Calculations on Cd₆TiO₈ (space group Fm-3m, No. 225) with HSE06 yield a computed least direct gap of 1.67 eV, a density of 7.02 g/cm³ and an energy above competing phases of 39 meV/atom.
Calculations on the (001) facet of ZnSiAs₂ (space group P-4m2, No. 115) with r2SCAN yield a surface energy of 0.7 J/m².
Calculations on Zr3Hg (space group Pm-3n) with r2SCAN yield a density of 9.04 g/cm³, an energy above competing phases of -70 meV/atom, a cohesive energy of 4.60 eV/atom and a states at Fermi level of 0.73 per eV per atom.
Calculations on LiCo₂O₄ (space group P2/m, No. 10) with r2SCAN yield a volume of 9 Å³ per atom.
Calculations on CuInZr2S6 (space group P-1) with r2SCANh yield a formation energy of -1.3 eV per atom.
Calculations on Rh7CuGe8 (space group Pm) with r2SCAN yield a computed band gap of 0.0 eV.
Calculations on a single oxygen impurity atom in ScHf₃TaC₅ (space group R-3m, No. 166) with r2SCAN yield a heat of solution of O on C's site of -8.81 eV, a heat of solution of O on C's site at saturation of -2.14 eV and a change of volume by one atom of O on C's site of -3.5 Å³.
Calculations on ordered Mg₀.₄Cd₀.₂Zn₀.₄S (space group Pm, No. 6) with a search for surface states (r2SCAN) (remark: may differ on a face or cut of like energy) yield a computed semilocal surface band gap of 2.35 eV.
Calculations on the (0001) facet of BaNi₃O₇ (space group R-3, No. 148) (no spin) with r2SCAN+U yield an ionization potential of 3.6 eV.
Calculations on Cu₂NiGe (space group Pmmn, No. 59) with LDA yield a density of 9.47 g/cm³, an energy above competing phases of 62 meV/atom and a states at Fermi level of 0.37 per eV per atom.
With PBEsol, we obtain for Ca₃Ag₈BeV₁₆O₄₈ (space group P1, No. 1) a shear modulus of 20 GPa and a Young's modulus of 53 GPa.
Calculations on the (110) facet of Tm₃Pt₂Ga₉ (space group Immm, No. 71) with r2SCAN yield a surface energy of 1.3 J/m².
With r2SCAN+rVV10, we obtain for AuCrS2 (space group R-3m) a shear modulus of 32 GPa and a Young's modulus of 86 GPa.
With r2SCAN, we obtain for AgMg2ScS4 (space group Cmmm) a density of 3.68 g/cm³ and a cohesive energy of 4.29 eV/atom.
Calculations on HfZnP₂ (space group P3m1, No. 156) with r2SCAN yield a density of 6.54 g/cm³, an energy above competing phases of 110 meV/atom, a cohesive energy of 4.43 eV/atom and a states at Fermi level of 0.07 per eV per atom.
With r2SCAN, we obtain for NbIn₄ (space group Im-3m, No. 229) (remark: the magnetic order is undecided) a net magnetic moment of 0.0 μB per atom.
With r2SCAN+rVV10, we obtain for Sr₆Nb₂O₁₁ (space group P1, No. 1) a formation energy of -3.2 eV per atom.
With HSE06, we obtain for Na₇EuGa₆AlGe₅O₂₄(BH₄)₂ (space group P1, No. 1) a computed least direct gap of 2.05 eV.
Calculations on Zr₂MnFeSi₂ (space group Pmc2₁, No. 26) with r2SCAN yield a mean energy of a set of vacancies of 2.56 eV.
Calculations on the (100) facet of Lu₂FeIr₅B₂ (space group P4/mbm, No. 127) with r2SCAN yield a surface energy of 2.5 J/m².
Calculations on the neutral O vacancy in Ta₇V₃O₂₀ (space group Cmmm, No. 65) with r2SCAN yield a change of the net moment by a vacancy of 2 μB.
With r2SCAN+D4, we obtain for BiTe₃ (space group Cmcm, No. 63) a density of 7.81 g/cm³, an energy above competing phases of 139 meV/atom and a states at Fermi level of 0.36 per eV per atom.
With r2SCAN, we obtain for TiRu4Al5 (space group Cmmm) a net magnetic moment of 0.0 μB per atom.
With r2SCAN+U+rVV10, we obtain for CrCl2F (space group Immm) a net magnetic moment of 0.0 μB per atom.